r2SCAN gives an In atom (neighbours O at 2.03, 2.05, 2.07 and 2.07 Å; nearest metal Zn at 3.27 Å; 2.26 Å from the defect) at an O vacancy (charge +2; the missing O was bonded to 2 In, 1 Ga and 1 Zn; nearest metals Ga at 2.1 Å, In at 2.3 Å, Zn at 2.6 Å, In at 3.1 Å and Zn at 3.3 Å) in amorphous indium gallium zinc oxide with an atomic ratio of In:Ga:Zn = 1:2:1 (remark: such values missed their lab check, which had only other elements; a learned potential made the glass) a ¹¹⁵In NQCC (C_Q) of -183 MHz and an asymmetry parameter η of the electric field gradient tensor of 0.26. RPBE gives Hf1 Os1 P1 (P6̄2m) (remark: not checked against measurements; the lattice has imaginary phonons at 295 K in one or more functionals) a specific Sharvin conductance, (0001) plane of 0.734 ×10¹⁵ S/m², a specific Sharvin conductance, (101̄0) plane of 0.278 ×10¹⁵ S/m², a specific Sharvin conductance, (112̄0) plane of 0.276 ×10¹⁵ S/m², a specific Sharvin conductance, (101̄1) plane of 0.628 ×10¹⁵ S/m² and a ⟨G/A⟩ in the ballistic limit, averaged over all plane normals of 0.469 ×10¹⁵ S/m². r2SCAN on HSE06 geometries predicts that the germanium–silicon complex (Ge(Y)–Si(Y)) in cubic Y₂O₃ (Ia3̄) (charge +1, spin 1/2, on the Y site with 6 O at a mean 2.28 Å and the Y site with 6 O at a mean 2.28 Å, about C1 symmetry, nucleus: O with 1 Ge at 1.89 Å and 3 Y at 2.37 to 2.47 Å, 1.89 Å from the atom with the most spin) (remark: this charge is never the stable one) has a ¹⁷O quadrupolar coupling constant C_Q of -4.93 MHz and a Voronoi atomic spin population ρ of 0.106 electrons. HSE06-D3(BJ)//r2SCAN+rVV10 with a ωB97M-V cluster correction predicts that the etch step (*Ge)(*GeH)2GeF + F2(g) → (*Ge)(*GeH)GeF2 + *GeHF (F2 breaking the Ge-Ge chain bond) on Ge(110), with one H on each top Ge atom (1.36 nm² cell) (remark: not checked against measurements; the molecule's second half may instead land elsewhere or escape) has an E_rxn (product minus isolated reactants) of -5.73 eV.